First-principles data

[PET-OMat-S (machine-learned potential)] HfNbMnFe in F4̄3m, #216: Hill-averaged shear modulus GH = 80.38 GPa, VRH-averaged elastic modulus E = 211.2 GPa, elastic modulus C11 = 358.2 GPa, elastic modulus C12 = 103.9 GPa, elastic modulus C44 = 58.62 GPa, Poisson's ratio νH in the Hill approximation = 0.314
[PET-OMat-S (machine-learned potential)] RbInTe in Cmcm, #63: Hill-averaged shear modulus GH = 9.41 GPa, VRH-averaged elastic modulus E = 23.82 GPa, Poisson's ratio νH in the Hill approximation = 0.266, polycrystalline P-wave velocity = 2.586 km s⁻¹, polycrystalline shear wave velocity = 1.460 km s⁻¹, Debye characteristic temperature from elastic data = 140.1 K
[PBEsol] BeSnPSb in Cc, #9: Hill-averaged shear modulus GH = 39.45 GPa, VRH-averaged elastic modulus E = 98.02 GPa, Poisson's ratio νH in the Hill approximation = 0.242, polycrystalline P-wave velocity = 4.804 km s⁻¹, polycrystalline shear wave velocity = 2.801 km s⁻¹, Debye characteristic temperature from elastic data = 324.6 K
[SevenNet-0 (machine-learned potential)] Co3PO7 in R3m (remark: not the ground state): Hill-averaged shear modulus GH = 18.75 GPa, VRH-averaged elastic modulus E = 51.42 GPa, elastic modulus C11 = 89.82 GPa, elastic modulus C12 = 51.34 GPa, elastic modulus C13 = 50.25 GPa, elastic modulus C33 = 117.4 GPa
[r2SCAN] Cs₄Au₂PBi in Amm2, #38: Hill-averaged shear modulus GH = 4.82 GPa, VRH-averaged elastic modulus E = 13.10 GPa, Poisson's ratio νH in the Hill approximation = 0.360, polycrystalline P-wave velocity = 1.911 km s⁻¹, polycrystalline shear wave velocity = 0.893 km s⁻¹
[MACE-MPA-0 (machine-learned potential)] HfVO₄ in I4₁md, #109: Hill-averaged shear modulus GH = 88.44 GPa, VRH-averaged elastic modulus E = 231.0 GPa, elastic modulus C11 = 388.1 GPa, elastic modulus C12 = 52.76 GPa, elastic modulus C13 = 140.6 GPa, elastic modulus C33 = 342.1 GPa
[PET-MAD-S 1.6 (machine-learned potential)] Pt₁₀PbGe in Pmmm, #47, on the lattice of Pt10SnPb: Hill-averaged shear modulus GH = 32.08 GPa, VRH-averaged elastic modulus E = 90.73 GPa, Poisson's ratio νH in the Hill approximation = 0.414, polycrystalline P-wave velocity = 3.398 km s⁻¹, polycrystalline shear wave velocity = 1.302 km s⁻¹, Debye characteristic temperature from elastic data = 173.3 K
[PET-MAD-S 1.6 (machine-learned potential)] TiInSn in Cmcm: Hill-averaged shear modulus GH = 43.58 GPa, VRH-averaged elastic modulus E = 110.9 GPa, Poisson's ratio νH in the Hill approximation = 0.273, polycrystalline P-wave velocity = 4.309 km s⁻¹, polycrystalline shear wave velocity = 2.408 km s⁻¹, Debye characteristic temperature from elastic data = 290.6 K
[PET-OMat-S (machine-learned potential)] IrRhZnGa in F4̄3m, #216: Hill-averaged shear modulus GH = 86.44 GPa, VRH-averaged elastic modulus E = 226.1 GPa, elastic modulus C11 = 297.1 GPa, elastic modulus C12 = 145.6 GPa, elastic modulus C44 = 94.41 GPa, Poisson's ratio νH in the Hill approximation = 0.308
[SevenNet-l3i5+D3(BJ) (machine-learned potential)] TeP2O6F2 in P-3: Hill-averaged shear modulus GH = 16.60 GPa, VRH-averaged elastic modulus E = 40.02 GPa, elastic modulus C11 = 54.27 GPa, elastic modulus C12 = 6.10 GPa, elastic modulus C13 = 13.44 GPa, elastic modulus C33 = 32.45 GPa
[r2SCAN+D3(BJ)] C₆H₈I₄Hg₂N₂ in P1̄, #2: Hill-averaged shear modulus GH = 4.37 GPa, VRH-averaged elastic modulus E = 11.36 GPa, Poisson's ratio νH in the Hill approximation = 0.298
[PET-OMat-S (machine-learned potential)] CsB₃S₅ in P1, #1: Hill-averaged shear modulus GH = 10.16 GPa, VRH-averaged elastic modulus E = 25.88 GPa, Poisson's ratio νH in the Hill approximation = 0.273, polycrystalline P-wave velocity = 3.662 km s⁻¹, polycrystalline shear wave velocity = 2.045 km s⁻¹, Debye characteristic temperature from elastic data = 232.7 K
[SevenNet-l3i5 (machine-learned potential)] Ir₃Cu₅ in P4mm, #99: Hill-averaged shear modulus GH = 55.38 GPa, VRH-averaged elastic modulus E = 149.2 GPa, elastic modulus C11 = 218.5 GPa, elastic modulus C12 = 165.1 GPa, elastic modulus C13 = 140.2 GPa, elastic modulus C33 = 167.6 GPa
[PBEsol] PtGe₃SSe₃ in Cm, #8: Hill-averaged shear modulus GH = 17.67 GPa, VRH-averaged elastic modulus E = 44.57 GPa, Poisson's ratio νH in the Hill approximation = 0.261, polycrystalline P-wave velocity = 2.921 km s⁻¹, polycrystalline shear wave velocity = 1.660 km s⁻¹, Debye characteristic temperature from elastic data = 195.8 K
[MACE-MPA-0 (machine-learned potential)] BaPd₂Si₂ in P4/nmm, #129: Hill-averaged shear modulus GH = 24.41 GPa, VRH-averaged elastic modulus E = 59.99 GPa, elastic modulus C11 = 106.3 GPa, elastic modulus C12 = 19.08 GPa, elastic modulus C13 = 24.51 GPa, elastic modulus C33 = 32.86 GPa
[PBEsol] RbAgSiF6 in P312: Hill-averaged shear modulus GH = 8.36 GPa, VRH-averaged elastic modulus E = 22.72 GPa, elastic modulus C11 = 55.68 GPa, elastic modulus C12 = 43.76 GPa, elastic modulus C13 = 14.98 GPa
[PET-MAD-S 1.6+D3(BJ) (machine-learned potential)] fcc Rn: Hill-averaged shear modulus GH = 0.66 GPa, VRH-averaged elastic modulus E = 1.85 GPa, elastic modulus C11 = 3.60 GPa, elastic modulus C12 = 3.23 GPa, elastic modulus C44 = 1.42 GPa, Poisson's ratio νH in the Hill approximation = 0.408
[SevenNet-l3i5 (machine-learned potential)] CaScAl₄ in Pmma, #51: Hill-averaged shear modulus GH = 32.38 GPa, VRH-averaged elastic modulus E = 83.39 GPa, Poisson's ratio νH in the Hill approximation = 0.288, polycrystalline P-wave velocity = 6.339 km s⁻¹, polycrystalline shear wave velocity = 3.462 km s⁻¹, Debye characteristic temperature from elastic data = 425.1 K
[EAM (force field)] Pt3Al5 in Cmmm (remark: doubtful: it relaxed to a cell whose proportions differ from the given one's by over 8%): Hill-averaged shear modulus GH = 49.37 GPa, VRH-averaged elastic modulus E = 134.7 GPa, Poisson's ratio νH in the Hill approximation = 0.364, polycrystalline P-wave velocity = 4.860 km s⁻¹, polycrystalline shear wave velocity = 2.245 km s⁻¹, Debye characteristic temperature from elastic data = 303.6 K
[MACE-MPA-0 (machine-learned potential)] TaCu₂ in I4/mmm, #139: Hill-averaged shear modulus GH = 56.55 GPa, VRH-averaged elastic modulus E = 150.9 GPa, elastic modulus C11 = 200.0 GPa, elastic modulus C12 = 120.5 GPa, elastic modulus C13 = 129.7 GPa, elastic modulus C33 = 204.5 GPa
[PET-OMat-S (machine-learned potential)] NaLa2TlS4 in P2/m: Hill-averaged shear modulus GH = 20.30 GPa, VRH-averaged elastic modulus E = 51.85 GPa, Poisson's ratio νH in the Hill approximation = 0.277, polycrystalline P-wave velocity = 3.753 km s⁻¹, polycrystalline shear wave velocity = 2.083 km s⁻¹, Debye characteristic temperature from elastic data = 227.2 K
[MACE-MPA-0 (machine-learned potential)] Ca₂In₆Cd in P3̄m1, #164: Hill-averaged shear modulus GH = 7.69 GPa, VRH-averaged elastic modulus E = 21.56 GPa, elastic modulus C11 = 48.12 GPa, elastic modulus C12 = 31.05 GPa, elastic modulus C13 = 29.76 GPa, elastic modulus C33 = 52.90 GPa
[PET-MAD-S 1.6 (machine-learned potential)] NaAgZn2F6 in P4/mmm: Hill-averaged shear modulus GH = 31.68 GPa, VRH-averaged elastic modulus E = 85.03 GPa, elastic modulus C11 = 152.3 GPa, elastic modulus C12 = 58.82 GPa, elastic modulus C13 = 57.50 GPa, elastic modulus C33 = 154.8 GPa
[MACE-MPA-0 (machine-learned potential)] Mn₃CrCoGe₃ in P6₃22, #182: Hill-averaged shear modulus GH = 55.41 GPa, VRH-averaged elastic modulus E = 142.9 GPa, elastic modulus C11 = 195.2 GPa, elastic modulus C12 = 92.17 GPa, elastic modulus C13 = 53.04 GPa, elastic modulus C33 = 230.2 GPa